First-principles data

DFT (PBEsol) gives In substituting for Cd (site 1 of 5) in Cd5ZnS6 in Pm (1 in 20) a substitution energy of 0.81 eV.

TM predicts that Ti(Zr) in AlAu2Zr in Fm-3m, #225 (1 out of 8) (remark: doubtful: it includes the strain energy of another functional's geometry) has a substitution energy of 0.38 eV.